DFT results

An O atom (bonded to 2 In and 1 Zn; 3.76 Å from the defect) at an O vacancy (charge +2; the missing O was bonded to 1 In, 1 Ga and 1 Zn; nearest metals Zn at 1.7 Å, In at 2.3 Å, Ga at 2.3 Å, Ga at 3.3 Å and Zn at 3.5 Å) in InGaZnO4 in a low-density amorphous state at 4.75 g/cm³ was studied in LAK on r2SCAN geometries (remark: such values missed their lab check; a learned potential made the glass), where its C_Q(¹⁷O) equals 5.13 MHz.
Within r²SCAN, an O atom (bonded to 2 In and 2 Zn; 3.59 Å from the defect) at an O vacancy holding one H (charge +1; as H on metal; the missing O was bonded to 1 In, 1 Ga and 1 Zn; nearest metals Ga at 1.8 Å, In at 2.1 Å, Zn at 2.4 Å, In at 3.2 Å and Zn at 3.3 Å) in amorphous indium gallium zinc oxide with an atomic ratio of In:Ga:Zn = 4:2:3 (remark: such values missed their lab check; a learned potential made the glass) is found to have a C_Q(¹⁷O) of 2.50 MHz and an asymmetry parameter η of the electric field gradient tensor of 0.34.
Within r²SCAN, an O atom (neighbours Ga at 1.82 Å (which has 4 O), In at 2.13 Å (5 O), In at 2.17 Å (6 O); 2.49 Å from the defect) at interstitial H (charge -1; as H on metal; nearest metals Ga at 1.7 Å, In at 1.9 Å, Zn at 2.2 Å, Ga at 3.0 Å and In at 3.4 Å) in amorphous indium gallium zinc oxide with an atomic ratio of In:Ga:Zn = 3:1:2 (remark: such values missed their lab check; a learned potential made the glass; the structure isn't a minimum in HSE06; usually not the lowest form at this charge; the sign means little, as η is near 1) is found to have a C_Q(¹⁷O) of -4.20 MHz and an asymmetry parameter η of the electric field gradient tensor of 0.98.
An O atom (bonded to 2 In, 1 Ga and 1 Zn; 3.86 Å from the defect) at an O vacancy holding one H (charge -1; as H on metal; the missing O was bonded to 3 In and 1 Ga; nearest metals Ga at 1.6 Å, In at 2.2 Å, In at 2.4 Å, In at 2.5 Å and Ga at 3.4 Å) in amorphous indium gallium zinc oxide with an atomic ratio of In:Ga:Zn = 2:1:2 was studied in r²SCAN (remark: such values missed their lab check; a learned potential made the glass; it may ionize in a larger cell; metals trap two of the electrons, and in HSE06 such forms are almost never as stable as charge +1; includes a lasting rearrangement of the glass), where its C_Q(¹⁷O) equals 0.91 MHz and its asymmetry parameter η of the electric field gradient tensor equals 0.78.
Within LAK on r2SCAN geometries, an O atom (bonded to 3 Ga at 1.85 to 1.91 Å) in a-Ga2O3 (pristine structure from quench run 2) (remark: such values missed their lab check; a learned potential made the glass) is found to have a C_Q(¹⁷O) of 4.96 MHz.
Within r²SCAN, an O atom (neighbours Zn at 1.94 Å (which has 4 O), Zn at 2.07 Å (4 O), Zn at 2.10 Å (4 O), In at 2.18 Å (4 O); 1.91 Å from the defect) at an O vacancy holding one H (charge -1; as H on metal; the missing O was bonded to 4 Zn; nearest metals Zn at 1.9 Å, Zn at 2.1 Å, Zn at 2.1 Å, Zn at 2.8 Å and Zn at 3.0 Å) in amorphous In-Ga-Zn oxide (In:Ga:Zn = 1:1:4) (remark: such values missed their lab check; a learned potential made the glass; it may ionize in a larger cell; metals trap two of the electrons, and in HSE06 such forms are almost never as stable as charge +1; the sign means little, as η is near 1) is found to have a C_Q(¹⁷O) of -3.15 MHz and an asymmetry parameter η of the electric field gradient tensor of 0.96.
Within r²SCAN, an O atom (bonded to 1 In, 1 Ga and 1 Zn at 1.85 to 2.05 Å) in amorphous In-Ga-Zn oxide (In:Ga:Zn = 2:2:1) (defect-free, quenched sample 6) (remark: such values missed their lab check; a learned potential made the glass) is found to have a C_Q(¹⁷O) of 5.22 MHz and an asymmetry parameter η of the electric field gradient tensor of 0.19.
Within r²SCAN, an O atom (bonded to 1 In and 2 Ga; 3.20 Å from the defect) at an O vacancy holding two H (charge +2; as one H on metal and a hydroxyl; the missing O was bonded to 3 In and 1 Ga; nearest metals Ga at 1.7 Å, In at 2.3 Å, In at 2.6 Å, In at 2.9 Å and In at 3.3 Å) in amorphous indium gallium zinc oxide with an atomic ratio of In:Ga:Zn = 3:1:1 (remark: such values missed their lab check; a learned potential made the glass) is found to have a C_Q(¹⁷O) of 4.94 MHz and an asymmetry parameter η of the electric field gradient tensor of 0.55.
Within LAK on r2SCAN geometries, an O atom (bonded to 5 In; to 4 In without the defect; 3.98 Å from the defect) at interstitial H (charge +1; as a hydroxyl; nearest metals In at 2.6 Å, In at 2.6 Å, In at 2.9 Å, In at 3.0 Å and In at 3.2 Å) in amorphous In2O3 (remark: such values missed their lab check; a learned potential made the glass) is found to have a C_Q(¹⁷O) of -1.81 MHz.
An O atom (bonded to 1 In, 1 Ga and 2 Zn at 1.92 to 2.19 Å) in amorphous indium gallium zinc oxide with an atomic ratio of In:Ga:Zn = 1:1:2 (pristine structure from quench run 1) was studied in LAK on r2SCAN geometries (remark: such values missed their lab check; a learned potential made the glass), where its C_Q(¹⁷O) equals 2.34 MHz.
An O atom (bonded to 1 In and 3 Zn; 3.41 Å from the defect) at an O vacancy (charge 0; the missing O was bonded to 1 Ga and 2 Zn; nearest metals Ga at 1.6 Å, Zn at 1.7 Å, Zn at 1.7 Å, Zn at 3.0 Å and Zn at 3.2 Å) in amorphous In-Ga-Zn oxide (In:Ga:Zn = 5:1:3) was studied in HSE06 on r2SCAN geometries (remark: such values missed their lab check; a learned potential made the glass), where its C_Q(¹⁷O) equals -4.92 MHz.
An O atom (bonded to 4 In; 3.94 Å from the defect) at an O vacancy holding one H (charge +1; as H on metal; the missing O was bonded to 4 In; nearest metals In at 2.0 Å, In at 2.3 Å, In at 2.6 Å, In at 2.7 Å and Ga at 3.4 Å) in amorphous In-Ga-Zn oxide (In:Ga:Zn = 10:1:1) was studied in HSE06 on r2SCAN geometries (remark: such values missed their lab check; a learned potential made the glass), where its C_Q(¹⁷O) equals 2.48 MHz.
Within r2SCAN with semicore states, an O atom (bonded to 1 In and 3 Zn at 1.98 to 2.22 Å) in amorphous In-Zn-O with In:Zn = 1:5 (pristine structure from quench run 1) (remark: such values missed their lab check; a learned potential made the glass) is found to have a C_Q(¹⁷O) of 1.94 MHz.
Within r²SCAN, an O atom (bonded to 2 In and 2 Zn; to 2 In and 1 Zn without the defect; 2.94 Å from the defect) at an O vacancy (charge 0; the missing O was bonded to 2 In and 1 Ga; nearest metals Ga at 1.6 Å, In at 1.9 Å, In at 2.6 Å, Zn at 2.7 Å and Zn at 2.9 Å) in amorphous indium gallium zinc oxide with an atomic ratio of In:Ga:Zn = 2:1:1 (remark: such values missed their lab check; a learned potential made the glass) is found to have a C_Q(¹⁷O) of 3.01 MHz and an asymmetry parameter η of the electric field gradient tensor of 0.49.
An O atom (bonded to 2 In and 2 Zn; 3.69 Å from the defect) at an O vacancy holding one H (charge -1; as H on metal; the missing O was bonded to 3 In; nearest metals In at 1.9 Å, In at 2.2 Å, In at 2.4 Å, In at 2.5 Å and Ga at 3.6 Å) in amorphous indium gallium zinc oxide with an atomic ratio of In:Ga:Zn = 5:1:6 was studied in HSE06 on r2SCAN geometries (remark: such values missed their lab check; a learned potential made the glass; it may ionize in a larger cell; metals trap two of the electrons, and in HSE06 such forms are almost never as stable as charge +1; includes a lasting rearrangement of the glass), where its C_Q(¹⁷O) equals -2.39 MHz.
Within r²SCAN, an O atom (bonded to 3 In and 1 Ga; 3.84 Å from the defect) at an O vacancy (charge +2; the missing O was bonded to 3 In and 1 Ga; nearest metals In at 2.2 Å, Ga at 2.3 Å, In at 2.5 Å, In at 2.6 Å and Ga at 3.8 Å) in amorphous In-Ga-O with In:Ga = 1:1 (remark: such values missed their lab check; a learned potential made the glass) is found to have a C_Q(¹⁷O) of 3.68 MHz and an asymmetry parameter η of the electric field gradient tensor of 0.42.
Within HSE06 on r2SCAN geometries, an O atom (bonded to 3 Ga at 1.85 to 1.99 Å) (the lower in coupling of 2 such) in amorphous Ga-Zn-O with Ga:Zn = 5:1 (pristine structure from quench run 1) (remark: such values missed their lab check; a learned potential made the glass) is found to have a C_Q(¹⁷O) of 5.74 MHz.
An O atom (bonded to 2 Ga and 1 Zn; 2.43 Å from the defect) at an O vacancy (charge +2; the missing O was bonded to 3 Ga; nearest metals Ga at 2.0 Å, Ga at 2.2 Å, Ga at 2.4 Å, Zn at 3.1 Å and Ga at 3.1 Å) in amorphous Ga-Zn oxide (Ga:Zn = 2:1) was studied in HSE06 on r2SCAN geometries (remark: such values missed their lab check; a learned potential made the glass; the sign means little, as η is near 1), where its C_Q(¹⁷O) equals -5.95 MHz.
An O atom (of a hydroxyl; neighbours In at 2.17 Å (which has 6 O), In at 2.21 Å (6 O), In at 2.63 Å (5 O); H at 0.972 Å; 0.97 Å from the defect) at an O vacancy holding two H (charge +2; as one H on metal and a hydroxyl; the missing O was bonded to 2 In, 1 Ga and 1 Zn; nearest metals Zn at 2.0 Å, Ga at 2.1 Å, In at 2.5 Å, In at 2.9 Å and Ga at 3.2 Å) in amorphous indium gallium zinc oxide with an atomic ratio of In:Ga:Zn = 1:2:1 was studied in LAK on r2SCAN geometries (remark: such values missed their lab check; a learned potential made the glass), where its C_Q(¹⁷O) equals -6.36 MHz and its asymmetry parameter η of the electric field gradient tensor equals 0.21.